DFT results

Within rev-vdW-DF2, subsurface N_i at the Si/Ti-terminated C54-TiSi2(131) surface (axes a < b < c, 1.4 N atoms/nm², most stable site up to 2.15 Å deep) is found to have a lowest of the three N normal-mode frequencies in a rigid host of 270 cm⁻¹, a vibrational wavenumber of N in the frozen host (intermediate mode of three) of 388 cm⁻¹ and a N local vibrational mode (LVM) frequency, highest of three, host frozen of 717 cm⁻¹.